[r2SCAN meta-GGA] Ba2Pt3Ga (No. 25): electrons per atom (filled shells, Ga 4p) = 2.2, band centre from the Fermi level (filled shells, Ga 4p) = -2.83 eV
[r2SCAN meta-GGA] LiLaBiH (No. 129): electrons per atom (filled shells, La 5d) = 1.9, electrons per atom (filled shells, La 4f) = 0.2, band centre from the valence band top (filled shells, La 4f) = -2.01 eV, electrons per atom (filled shells, Bi 6s) = 1.6, band centre from the valence band top (filled shells, Bi 6s) = -10.75 eV, electrons per atom (filled shells, Bi 6p) = 4.1
[r2SCAN meta-GGA] La2IrAu (No. 166): electrons per atom (filled shells, La 5d) = 2.1, band centre from the Fermi level (filled shells, La 5d) = -2.58 eV, electrons per atom (filled shells, La 4f) = 0.2, band centre from the Fermi level (filled shells, La 4f) = -2.21 eV, electrons per atom (filled shells, Ir 5d) = 8.1, band centre from the Fermi level (filled shells, Ir 5d) = -2.47 eV
[r2SCAN+rVV10] Cd2Sb3I (No. 15): electrons per atom (filled shells, Cd 4d) = 10, band centre from the valence band top (filled shells, Cd 4d) = -8.48 eV, electrons per atom (filled shells, Sb 5s) = 1.8, band centre from the valence band top (filled shells, Sb 5s) = -8.82 eV, electrons per atom (filled shells, Sb 5p) = 3.6, band centre from the valence band top (filled shells, Sb 5p) = -2.18 eV
[r2SCAN meta-GGA] CaBi6O4(PO4)4 (P-1): electrons per atom (filled shells, Bi 6s) = 1.8, band centre from the valence band top (filled shells, Bi 6s) = -7.79 eV, electrons per atom (filled shells, Bi 6p) = 1.3, band centre from the valence band top (filled shells, Bi 6p) = -3.64 eV, electrons per atom (filled shells, P 3p) = 1.0, band centre from the valence band top (filled shells, P 3p) = -5.02 eV
[r2SCAN+rVV10] Fr3Ag2Br7 (No. 139): electrons per atom (filled shells, Ag 4d) = 9.6, band centre from the Fermi level (filled shells, Ag 4d) = -3.64 eV, electrons per atom (filled shells, Br 4p) = 5.6, band centre from the Fermi level (filled shells, Br 4p) = -1.79 eV
[r2SCAN meta-GGA] Gd4N2SeS2 (No. 12): electrons per atom (filled shells, Gd 5d) = 1.6, band centre from the valence band top (filled shells, Gd 5d) = -2.26 eV, electrons per atom (filled shells, Gd 4f) = 7.1, band centre from the valence band top (filled shells, Gd 4f) = -3.78 eV, electrons per atom (filled shells, N 2p) = 4.0, band centre from the valence band top (filled shells, N 2p) = -1.33 eV
[r2SCAN+rVV10] La2RhAgBi4 (P-4m2): electrons per atom (filled shells, La 5d) = 2.2, electrons per atom (filled shells, La 4f) = 0.2, band centre from the Fermi level (filled shells, La 4f) = -1.53 eV, electrons per atom (filled shells, Rh 4d) = 8.5, band centre from the Fermi level (filled shells, Rh 4d) = -1.86 eV, electrons per atom (filled shells, Ag 4d) = 9.8